Computed values

We ran r²SCANh on Ag2Ga2Se3S (C2) and found that its mean atomic volume is 23.8 Å³ per atom.

Experiment gives PtTe2 (P-3m1) a formation enthalpy of -14 kcal/mol, or -0.202 eV/atom (298 K). We ran optB88-vdW on moncheite (platinum ditelluride) and found that its enthalpy of formation is -0.37 eV/atom.

When the ordered AgGaTe₀.₅Se₁.₅(001) surface (C2, monoclinic) is calculated with HSE06, as a correction to r²SCAN+rVV10, the HSE06 ionisation potential (IP) is 5.76 eV and the HSE06 electron affinity is 4.39 eV.

When a neutral N vacancy in Sr₂InN (Cmcm, orthorhombic) is calculated with DFT-r2SCAN, the ΔM_tot per vacancy is 0.00 μ_B.